When LaCuOS [P4/nmm] is calculated with r2SCAN, the lanthanum 5d occupation number per atom is 1.3, the normalized first moment of the occupied La 5d projected density of states about the VBM is -3.89 eV, the lanthanum 4f occupation number per atom is 0.2, the normalized first moment of the occupied La 4f projected density of states about the VBM is -2.91 eV, the copper 3d occupation number per atom is 9.8 and the normalized first moment of the occupied Cu 3d projected density of states about the VBM is -2.06 eV.

We ran r2SCAN on ordered ScSe0.25S0.75 [Cmmm] and found that its scandium 3d occupation number per atom is 2.0, its scandium 3d band centre (filled states only, Fermi level at zero) is -3.49 eV, its selenium 4p occupation number per atom is 4.8, its selenium 4p band centre (filled states only, Fermi level at zero) is -4.91 eV, its sulfur 3p occupation number per atom is 4.8 and its sulfur 3p band centre (filled states only, Fermi level at zero) is -5.69 eV.

We ran r2SCAN+rVV10 on K3ZnIn3Br8 [R-3m] and found that its indium 5p occupation number per atom is 0.8, its bromine 4p occupation number per atom is 5.6 and its normalized first moment of the occupied Br 4p projected density of states about the VBM is -2.26 eV.

When CsNaLaF5 [C2/c] is calculated with r2SCAN, the cesium 5p occupation number per atom is 5.9, the normalized first moment of the occupied Cs 5p projected density of states about the VBM is -4.44 eV, the lanthanum 5d occupation number per atom is 0.9, the normalized first moment of the occupied La 5d projected density of states about the VBM is -1.39 eV, the lanthanum 4f occupation number per atom is 0.2 and the normalized first moment of the occupied La 4f projected density of states about the VBM is -0.62 eV.

We ran r2SCAN on Cs2Hg3CdF12 [R-3m] and found that its fluorine 2p occupation number per atom is 5.7 and its fluorine 2p band centre (filled states only, Fermi level at zero) is -2.65 eV.

We ran r2SCAN on MnNiRhPt [Pmmm] and found that its manganese 3d occupation number per atom is 5.5, its manganese 3d band centre (filled states only, Fermi level at zero) is -2.87 eV, its nickel 3d occupation number per atom is 8.7, its nickel 3d band centre (filled states only, Fermi level at zero) is -1.88 eV, its rhodium 4d occupation number per atom is 8.4 and its rhodium 4d band centre (filled states only, Fermi level at zero) is -2.59 eV.

When LaPd3Al5 [Cmcm] is calculated with r2SCAN, the aluminum 3p occupation number per atom is 2.2 and the aluminum 3p band centre (filled states only, Fermi level at zero) is -3.44 eV.

When C15H16ClNO2S [P-1] is calculated with r2SCAN+rVV10, the nitrogen 2p occupation number per atom is 3.9, the normalized first moment of the occupied N 2p projected density of states about the VBM is -4.89 eV, the sulfur 3p occupation number per atom is 1.5, the normalized first moment of the occupied S 3p projected density of states about the VBM is -7.33 eV, the chlorine 3p occupation number per atom is 5.1 and the normalized first moment of the occupied Cl 3p projected density of states about the VBM is -3.03 eV.

We ran r2SCAN+rVV10 on C12H6N2S4 [P21/c] and found that its carbon 2p occupation number per atom is 2.7, its normalized first moment of the occupied C 2p projected density of states about the VBM is -5.60 eV, its hydrogen 1s occupation number per atom is 0.7, its normalized first moment of the occupied H 1s projected density of states about the VBM is -7.03 eV, its nitrogen 2p occupation number per atom is 3.5 and its normalized first moment of the occupied N 2p projected density of states about the VBM is -4.67 eV.

When LaPdSi3 [I4mm] is calculated with r2SCAN, the silicon 3p occupation number per atom is 2.7 and the silicon 3p band centre (filled states only, Fermi level at zero) is -3.90 eV.

When AmTiSbO6 [P312] is calculated with r2SCAN, the americium 6d occupation number per atom is 1.0, the normalized first moment of the occupied Am 6d projected density of states about the VBM is -4.60 eV, the americium 5f occupation number per atom is 6.2, the normalized first moment of the occupied Am 5f projected density of states about the VBM is -0.67 eV, the titanium 3d occupation number per atom is 1.9 and the normalized first moment of the occupied Ti 3d projected density of states about the VBM is -4.77 eV.

When Mg4Pd3Sn8 [P-4m2] is calculated with r2SCAN, the palladium 4d occupation number per atom is 9.5, the palladium 4d band centre (filled states only, Fermi level at zero) is -3.54 eV, the tin 5s occupation number per atom is 1.6, the tin 5s band centre (filled states only, Fermi level at zero) is -7.04 eV, the tin 5p occupation number per atom is 2.8 and the tin 5p band centre (filled states only, Fermi level at zero) is -2.91 eV.

We ran r2SCAN on YRhC2 [Amm2] and found that its yttrium 4d occupation number per atom is 1.8, its yttrium 4d band centre (filled states only, Fermi level at zero) is -3.71 eV, its rhodium 4d occupation number per atom is 8.1, its rhodium 4d band centre (filled states only, Fermi level at zero) is -2.96 eV, its carbon 2p occupation number per atom is 3.2 and its carbon 2p band centre (filled states only, Fermi level at zero) is -5.34 eV.

We ran r2SCAN on BaNbS3 [P63/mmc] and found that its barium 5p occupation number per atom is 6.0, its barium 5p band centre (filled states only, Fermi level at zero) is -14.08 eV, its niobium 4d occupation number per atom is 3.9, its sulfur 3p occupation number per atom is 4.8 and its sulfur 3p band centre (filled states only, Fermi level at zero) is -3.73 eV.

We ran r2SCAN on La4ScZn5 [P4/mmm] and found that its lanthanum 5d occupation number per atom is 2.7, its lanthanum 5d band centre (filled states only, Fermi level at zero) is -1.58 eV, its lanthanum 4f occupation number per atom is 0.2, its lanthanum 4f band centre (filled states only, Fermi level at zero) is -0.97 eV, its scandium 3d occupation number per atom is 2.0 and its scandium 3d band centre (filled states only, Fermi level at zero) is -1.38 eV.

We ran r2SCAN on Zr3RuB7 [Cmcm] and found that its zirconium 4d occupation number per atom is 2.9, its zirconium 4d band centre (filled states only, Fermi level at zero) is -3.41 eV, its ruthenium 4d occupation number per atom is 7.0, its ruthenium 4d band centre (filled states only, Fermi level at zero) is -3.92 eV, its boron 2p occupation number per atom is 2.5 and its boron 2p band centre (filled states only, Fermi level at zero) is -5.00 eV.

When Y3Ga2Al [Pnma] is calculated with r2SCAN, the aluminum 3p occupation number per atom is 2.2 and the aluminum 3p band centre (filled states only, Fermi level at zero) is -2.67 eV.

When Zr5ZnBi3 [P63/mcm] is calculated with r2SCAN, the zirconium 4d occupation number per atom is 3.4, the zirconium 4d band centre (filled states only, Fermi level at zero) is -1.94 eV, the zinc 3d occupation number per atom is 9.9, the zinc 3d band centre (filled states only, Fermi level at zero) is -7.40 eV, the bismuth 6s occupation number per atom is 1.6 and the bismuth 6s band centre (filled states only, Fermi level at zero) is -11.89 eV.

When Ba3Pt2Sn4 [C2/m] is calculated with r2SCAN, the tin 5p occupation number per atom is 3.2 and the tin 5p band centre (filled states only, Fermi level at zero) is -2.16 eV.

We ran r2SCAN on Ca2ZrPt3Ge4 [P-4m2] and found that its zirconium 4d occupation number per atom is 3.1, its zirconium 4d band centre (filled states only, Fermi level at zero) is -2.13 eV, its platinum 5d occupation number per atom is 9.0, its platinum 5d band centre (filled states only, Fermi level at zero) is -3.79 eV, its germanium 4s occupation number per atom is 1.5 and its germanium 4s band centre (filled states only, Fermi level at zero) is -8.78 eV.

We ran r2SCAN on Cu2In2O5 [Pna21] and found that its oxygen 2p occupation number per atom is 5.0 and its normalized first moment of the occupied O 2p projected density of states about the VBM is -3.55 eV.

When Ti8VGa2 [Immm] is calculated with r2SCAN, the gallium 4p occupation number per atom is 2.8 and the gallium 4p band centre (filled states only, Fermi level at zero) is -2.41 eV.

We ran r2SCAN+rVV10 on TlCdBrCl2 [Cmcm] and found that its thallium 6s occupation number per atom is 1.9, its normalized first moment of the occupied Tl 6s projected density of states about the VBM is -2.78 eV, its thallium 6p occupation number per atom is 0.8, its cadmium 4d occupation number per atom is 10, its normalized first moment of the occupied Cd 4d projected density of states about the VBM is -7.49 eV and its bromine 4p occupation number per atom is 5.6.

When C14H8I2N4 [P21/c] is calculated with r2SCAN+rVV10, the carbon 2p occupation number per atom is 2.6, the normalized first moment of the occupied C 2p projected density of states about the VBM is -4.93 eV, the hydrogen 1s occupation number per atom is 0.7, the normalized first moment of the occupied H 1s projected density of states about the VBM is -6.39 eV, the nitrogen 2p occupation number per atom is 3.5 and the normalized first moment of the occupied N 2p projected density of states about the VBM is -3.97 eV.